Calculated properties

[DFT (LDA)] TiSi2-type RuAl2: atomic volume = 13.4 Å3/atom
[r2SCAN+SOC] LaInAl3 (I4mm): atomic volume = 22.7 Å3/atom